DFT results

| compound | case | method | remark | result |
|---|---|---|---|---|
| amorphous InGaZnO4 (cooled at 270 K/ps) | Ga atom (bonded to 4 O at 1.82 to 1.86 Å), defect-free, quenched sample 5 | HSE06 on r²SCAN geometries | such values missed their lab check; a learned potential made the glass | ⁷¹Ga C_Q 15.9 MHz |
| non-crystalline In–Ga–Zn oxide with [In]:[Ga]:[Zn] = 1:3:2 | Ga atom (bonded to 4 O at 1.82 to 1.85 Å), defect-free, quenched sample 5 | LAK on r²SCAN geometries | such values missed their lab check; a learned potential made the glass | ⁷¹Ga C_Q -6.7 MHz |
| amorphous Ga2O3 | Ga atom (bonded to 4 O; 3.53 Å from the defect) at an O vacancy (charge +2; the missing O was bonded to 3 Ga; nearest metals Ga at 1.7 Å, Ga at 2.0 Å, Ga at 2.0 Å, Ga at 3.0 Å and Ga at 3.5 Å) | HSE06 on r²SCAN geometries | such values missed their lab check; a learned potential made the glass; includes a lasting rearrangement of the glass | ⁷¹Ga C_Q 24.5 MHz |
| a-In-Ga-O (cation ratio In:Ga = 1:5) | Ga atom (bonded to 6 O; to 5 O without the defect; 2.38 Å from the defect) at interstitial H (charge -1; as a hydroxyl; nearest metals Ga at 2.4 Å, Ga at 2.4 Å, In at 2.5 Å, In at 2.6 Å and Ga at 3.0 Å) | DFT (r2SCAN) | such values missed their lab check; a learned potential made the glass; metals trap two of the electrons, and in HSE06 such forms are almost never as stable as charge +1 | ⁷¹Ga C_Q -15.0 MHz; EFG tensor asymmetry 0.83 |